{"compound": "TlPaOS₂", "space_group": "P4/mmm, No. 123", "method": "r2SCAN meta-GGA", "field gradient Vzz (Tl) [×10²¹ V/m²]": -0.61, "field gradient's asymmetry (Tl)": 0.00, "field gradient Vzz (Pa) [×10²¹ V/m²]": -42.5, "field gradient's asymmetry (Pa)": 0.00, "field gradient Vzz (O) [×10²¹ V/m²]": 0.72, "field gradient's asymmetry (O)": 0.00}
{"compound": "Sr₄RhPd", "space_group": "C2/c, No. 15", "method": "r2SCAN meta-GGA", "field gradient Vzz (Rh) [×10²¹ V/m²]": -6.05, "field gradient's asymmetry (Rh)": 0.74, "field gradient Vzz (Pd) [×10²¹ V/m²]": 4.26, "field gradient's asymmetry (Pd)": 0.24, "quadrupole coupling size (Pd) [MHz]": 67.9, "highest NQR line (Pd) [MHz]": 20.2}
{"compound": "SrYPt₂Zn₂", "space_group": "P3̄m1, No. 164", "method": "r2SCAN meta-GGA", "field gradient Vzz (Zn) [×10²¹ V/m²]": 9.09, "field gradient's asymmetry (Zn)": 0.00, "quadrupole coupling size (Zn) [MHz]": 26.8, "highest NQR line (Zn) [MHz]": 8.05}
{"compound": "Y2CoSi3", "space_group": "Fmmm", "method": "r2SCAN meta-GGA", "field gradient Vzz (Co) [×10²¹ V/m²]": 3.31, "field gradient's asymmetry (Co)": 0.47, "quadrupole coupling size (Co) [MHz]": 33.6, "highest NQR line (Co) [MHz]": 7.04}
{"compound": "KNi₃(PO₄)(P₂O₇)", "space_group": "P2₁/c, No. 14", "method": "r2SCAN+U", "field gradient Vzz (K) [×10²¹ V/m²]": 1.39, "field gradient's asymmetry (K)": 0.61, "quadrupole coupling size (K) [MHz]": 2.02, "highest NQR line (K) [MHz]": 1.07}
{"compound": "Y2CoIn", "space_group": "P4/mmm", "method": "r2SCAN meta-GGA", "field gradient Vzz (Y) [×10²¹ V/m²]": 1.02, "field gradient's asymmetry (Y)": 0.00, "field gradient Vzz (Co) [×10²¹ V/m²]": 2.95, "field gradient's asymmetry (Co)": 0.00, "quadrupole coupling size (Co) [MHz]": 30.0, "highest NQR line (Co) [MHz]": 6.43}
{"compound": "Sr₆Ag₃Zn", "space_group": "P2₁/m, No. 11", "method": "r2SCAN meta-GGA", "field gradient Vzz (Zn) [×10²¹ V/m²]": -0.84, "field gradient's asymmetry (Zn)": 0.27, "quadrupole coupling size (Zn) [MHz]": 2.49, "highest NQR line (Zn) [MHz]": 0.736}
{"compound": "Y₃RhIr₂InSn₂", "space_group": "Amm2, No. 38", "method": "r2SCAN meta-GGA", "field gradient Vzz (Sn) [×10²¹ V/m²]": -2.98, "field gradient's asymmetry (Sn)": 0.85}
{"compound": "Rb₂ZrSe₃", "space_group": "Cmcm, No. 63", "method": "r2SCAN+rVV10", "field gradient Vzz (Rb) [×10²¹ V/m²]": -3.20, "field gradient's asymmetry (Rb)": 0.93, "quadrupole coupling size (Rb) [MHz]": 10.3, "highest NQR line (Rb) [MHz]": 5.87, "field gradient Vzz (Zr) [×10²¹ V/m²]": 3.27, "field gradient's asymmetry (Zr)": 0.91}
{"compound": "K₃Ba₂UTe₆", "space_group": "C2/m, No. 12", "method": "r2SCAN+rVV10", "field gradient Vzz (Ba) [×10²¹ V/m²]": 3.37, "field gradient's asymmetry (Ba)": 0.09, "quadrupole coupling size (Ba) [MHz]": 19.2, "highest NQR line (Ba) [MHz]": 9.63}
{"compound": "C₁₃H₉CoNO₅", "space_group": "Imma, No. 74", "method": "r2SCAN+rVV10", "field gradient Vzz (N) [×10²¹ V/m²]": 5.35, "field gradient's asymmetry (N)": 0.42, "quadrupole coupling size (N) [MHz]": 2.64, "highest NQR line (N) [MHz]": 2.26, "field gradient Vzz (Co) [×10²¹ V/m²]": 10.1, "field gradient's asymmetry (Co)": 0.44}
{"compound": "Y₁₂Al₇P", "space_group": "I4/mcm, No. 140", "method": "r2SCAN meta-GGA", "field gradient Vzz (P) [×10²¹ V/m²]": 0.80, "field gradient's asymmetry (P)": 0.00}
{"compound": "Ca2CoO4", "space_group": "P21/c", "method": "r2SCAN+U", "field gradient Vzz (Co) [×10²¹ V/m²]": 4.72, "field gradient's asymmetry (Co)": 0.35, "quadrupole coupling size (Co) [MHz]": 47.9, "highest NQR line (Co) [MHz]": 10.1}
{"compound": "Ni₃Pt₄In", "space_group": "Pmma, No. 51", "method": "r2SCAN meta-GGA", "field gradient Vzz (In) [×10²¹ V/m²]": -4.31, "field gradient's asymmetry (In)": 0.29, "quadrupole coupling size (In) [MHz]": 80.5, "highest NQR line (In) [MHz]": 13.3}
{"compound": "Fe₂PdP", "space_group": "Cmcm, No. 63", "method": "r2SCAN meta-GGA", "field gradient Vzz (Fe) [×10²¹ V/m²]": 2.40, "field gradient's asymmetry (Fe)": 0.26, "field gradient Vzz (P) [×10²¹ V/m²]": 4.09, "field gradient's asymmetry (P)": 0.52}
{"compound": "La₃CoBi", "space_group": "I4/mcm, No. 140", "method": "r2SCAN+rVV10", "field gradient Vzz (Co) [×10²¹ V/m²]": -9.87, "field gradient's asymmetry (Co)": 0.80, "quadrupole coupling size (Co) [MHz]": 100, "highest NQR line (Co) [MHz]": 20.0, "field gradient Vzz (Bi) [×10²¹ V/m²]": -2.51, "field gradient's asymmetry (Bi)": 0.00}
{"compound": "C₂₄H₁₈N₆O₂", "space_group": "P1̄, No. 2", "method": "r2SCAN+rVV10", "field gradient Vzz (O) [×10²¹ V/m²]": -15.2, "field gradient's asymmetry (O)": 0.25, "quadrupole coupling size (O) [MHz]": 9.38, "highest NQR line (O) [MHz]": 2.78}
{"compound": "ZrNb₄", "space_group": "C2/m, No. 12", "method": "r2SCAN meta-GGA", "field gradient Vzz (Zr) [×10²¹ V/m²]": 4.79, "field gradient's asymmetry (Zr)": 0.38, "quadrupole coupling size (Zr) [MHz]": 20.4, "highest NQR line (Zr) [MHz]": 5.96}
{"compound": "KAgTcBr₆", "space_group": "P3̄1c, No. 163", "method": "r2SCAN+rVV10", "field gradient Vzz (Tc) [×10²¹ V/m²]": -0.20, "field gradient's asymmetry (Tc)": 0.01, "quadrupole coupling size (Tc) [MHz]": 0.636, "highest NQR line (Tc) [MHz]": 0.106, "field gradient Vzz (Br) [×10²¹ V/m²]": 31.5, "field gradient's asymmetry (Br)": 0.31}
{"compound": "CsMgCo2Br8", "space_group": "P-1", "method": "r2SCAN+U+rVV10", "field gradient Vzz (Cs) [×10²¹ V/m²]": -1.63, "field gradient's asymmetry (Cs)": 0.45, "quadrupole coupling size (Cs) [MHz]": 0.135, "highest NQR line (Cs) [MHz]": 0.028, "field gradient Vzz (Mg) [×10²¹ V/m²]": -0.07, "field gradient's asymmetry (Mg)": 0.56}
{"compound": "TlAcSn2Cl8", "space_group": "P-1", "method": "r2SCAN+rVV10", "field gradient Vzz (Tl) [×10²¹ V/m²]": -8.99, "field gradient's asymmetry (Tl)": 0.33, "field gradient Vzz (Ac) [×10²¹ V/m²]": -26.6, "field gradient's asymmetry (Ac)": 0.81, "field gradient Vzz (Sn) [×10²¹ V/m²]": -16.1, "field gradient's asymmetry (Sn)": 0.07}
{"compound": "Ba₄Pd₃Ga", "space_group": "Pmm2, No. 25", "method": "r2SCAN meta-GGA", "field gradient Vzz (Ga) [×10²¹ V/m²]": 6.97, "field gradient's asymmetry (Ga)": 0.23, "quadrupole coupling size (Ga) [MHz]": 28.8, "highest NQR line (Ga) [MHz]": 14.5}
{"compound": "BiTh₂N₂", "space_group": "I4/mmm, No. 139", "method": "r2SCAN meta-GGA", "field gradient Vzz (Bi) [×10²¹ V/m²]": -79.5, "field gradient's asymmetry (Bi)": 0.00, "quadrupole coupling size (Bi) [MHz]": 811, "highest NQR line (Bi) [MHz]": 135, "field gradient Vzz (Th) [×10²¹ V/m²]": 23.5, "field gradient's asymmetry (Th)": 0.00}
{"compound": "BiMnGeO₅", "space_group": "C2/c, No. 15", "method": "r2SCAN+U", "field gradient Vzz (Bi) [×10²¹ V/m²]": -44.7, "field gradient's asymmetry (Bi)": 0.53, "quadrupole coupling size (Bi) [MHz]": 457, "highest NQR line (Bi) [MHz]": 74.3, "field gradient Vzz (Mn) [×10²¹ V/m²]": -1.48, "field gradient's asymmetry (Mn)": 0.63}
{"compound": "TiTa₆Nb₅", "space_group": "Immm, No. 71", "method": "r2SCAN meta-GGA", "field gradient Vzz (Ti) [×10²¹ V/m²]": -0.68, "field gradient's asymmetry (Ti)": 0.53, "quadrupole coupling size (Ti) [MHz]": 4.04, "highest NQR line (Ti) [MHz]": 0.841}
{"compound": "C13H15ClINO2", "space_group": "P-1", "method": "r2SCAN+rVV10", "field gradient Vzz (N) [×10²¹ V/m²]": 2.50, "field gradient's asymmetry (N)": 0.41, "quadrupole coupling size (N) [MHz]": 1.24, "highest NQR line (N) [MHz]": 1.05, "field gradient Vzz (I) [×10²¹ V/m²]": 108, "field gradient's asymmetry (I)": 0.09}
{"compound": "SrDy₂S₄", "space_group": "Pnma, No. 62", "method": "r2SCAN meta-GGA", "field gradient Vzz (Sr) [×10²¹ V/m²]": 0.101, "field gradient's asymmetry (Sr)": 0.76, "quadrupole coupling size (Sr) [MHz]": 0.746, "highest NQR line (Sr) [MHz]": 0.118}
{"compound": "RbGaZrBr₆", "space_group": "P3̄1c, No. 163", "method": "r2SCAN+rVV10", "field gradient Vzz (Br) [×10²¹ V/m²]": 11.5, "field gradient's asymmetry (Br)": 0.79, "quadrupole coupling size (Br) [MHz]": 85.6, "highest NQR line (Br) [MHz]": 47.1}
{"compound": "C₁₆H₁₁ClOSe", "space_group": "P1̄, No. 2", "method": "r2SCAN+rVV10", "field gradient Vzz (Cl) [×10²¹ V/m²]": 34.3, "field gradient's asymmetry (Cl)": 0.13, "quadrupole coupling size (Cl) [MHz]": 67.8, "highest NQR line (Cl) [MHz]": 34.0}
{"compound": "BaAgF₅", "space_group": "P1̄, No. 2", "method": "r2SCAN meta-GGA", "field gradient Vzz (Ag) [×10²¹ V/m²]": -26.1, "field gradient's asymmetry (Ag)": 0.06, "field gradient Vzz (Ba) [×10²¹ V/m²]": 9.24, "field gradient's asymmetry (Ba)": 0.39, "quadrupole coupling size (Ba) [MHz]": 52.7, "highest NQR line (Ba) [MHz]": 27.0}
{"compound": "Y₂NS", "space_group": "R3̄m, No. 166", "method": "r2SCAN meta-GGA", "field gradient Vzz (S) [×10²¹ V/m²]": 1.93, "field gradient's asymmetry (S)": 0.00, "quadrupole coupling size (S) [MHz]": 3.23, "highest NQR line (S) [MHz]": 1.62}
{"compound": "C₄H₁₇MnN₃O₁₀S", "space_group": "P1̄, No. 2", "method": "r2SCAN+U+rVV10", "field gradient Vzz (S) [×10²¹ V/m²]": 0.87, "field gradient's asymmetry (S)": 0.54, "quadrupole coupling size (S) [MHz]": 1.47, "highest NQR line (S) [MHz]": 0.769}